Compound  Symmetry  Case  Method  Result  lab value
Ge2HfN4  Pm  +3% biaxial strain in the (010) plane  GGA-PBEsol  volume per atom 14.4 A^3/atom  -
InAlPSb  P3m1  -  LDA  near-Fermi-level density of states (DOS, window half-width ≈ 0.2 eV) 0.084 states/eV per atom  -
Ta  Im-3m  at 2 GPa  GGA-PBEsol  a-axis length 3.273 Å; ρ_calc 17.14 g cm⁻³; average distance from each atom to its closest neighbor 2.834 Å; minimum first-shell coordination distance d_min of Ta 2.834 Å; distance from tantalum to the furthest atom in its first coordination sphere 2.834 Å; volumetric change -0.954 %  Ta (Im-3m) at ambient pressure: density 16.67 g/cm³ (293 K, X-ray); Ta (bcc, Im-3m) at ambient pressure: a = 3.31 Å
Al₂SbAs  R3m  -2.4% biaxial strain parallel to (0001), zero out-of-plane strain  PET-OMat-S (machine-learned potential)  total energy per atom referenced to zero strain 13.88 meV/atom; mean in-plane stress σ∥ (positive = tensile) -3.623 GPa  -
CaMg₂AsBi  P3m1  -  revPBE+SOC  calculated electronic band gap 0.19 eV  -
orthorhombic HgO  -  -  PBE+D3  calculated electronic band gap 1.33 eV  band gap 2.2 eV
MnFeCoNi₉ intermetallic  Amm2  -  PET-OMat-S (machine-learned potential)  lowest zone-center optical phonon frequency (negative if imaginary) 105.7 cm^-1  -
WVO₄ (tungsten vanadium oxide)  Cmmm  -  LDA  magnetization M 0.27 Bohr magnetons per atom  -
Cd₃ZnS₄ (cadmium zinc sulfide)  P3m1  (0001)-plane biaxial strain: +2.4%  GGA-PBE  directional harmonic mean hole mass ⟨1/mh*⟩⁻¹ 0.339 m0; total energy per atom referenced to zero strain 8.004 meV/atom; mean in-plane stress σ∥ (positive = tensile) 2.088 GPa  -
GeSi₃O₈  P4̄  (001)-plane biaxial strain: +0.5%  PW91  total energy per atom referenced to zero strain 0.088 meV/atom; mean in-plane stress σ∥ (positive = tensile) 0.188 GPa  -
RuNi₃Cu₂Al₄ intermetallic  P3m1  -  GGA-PBE  near-Fermi-level density of states (DOS, window half-width ≈ 0.2 eV) 0.491 states/eV per atom  -
NbMnB₄ (niobium manganese boride)  Pmmm  -  GGA-PBEsol  formation energy -0.51 eV/atom  -
Re₂TaS₅Se  -  isolated sheet  r²SCAN  near-Fermi-level density of states (DOS, window half-width ≈ 0.2 eV) 0.352 states/eV per atom  -
Sc₃Ta₃Cd₂ intermetallic  P4̄m2  (100)-plane biaxial strain: +1%  GGA-PBE  near-Fermi-level density of states (DOS, window half-width ≈ 0.2 eV) 0.783 states/eV per atom; total energy per atom referenced to zero strain 1.568 meV/atom; mean in-plane stress σ∥ (positive = tensile) 1.325 GPa  -
t-ZrO₂  -  ε = +3.6% along [110], all other strain components zero  GGA-PBEsol  electron band mass 0.73 m0  -
CaF2-type CoSi₂  -  (001)-plane biaxial strain: -4.5%  PET-OMat-S (machine-learned potential)  lowest zone-center optical phonon frequency (negative if imaginary) 273.2 cm^-1  -